Computed values

*IrCl(CO)$_3$ → *Ir(CO)$_3$ + *Cl over Ir(111) by rev-vdW-DF2 (remark: it probably has a faster way to split) -> stretched Ir-Cl bond length in the TS geometry (bond breaking) 2.79 Å, modulus of the imaginary harmonic frequency of the transition structure on a rigid slab 62 cm-1, net adsorbate charge at the transition state from Bader analysis -0.47 e, ZPE difference between transition state and initial state -0.01 eV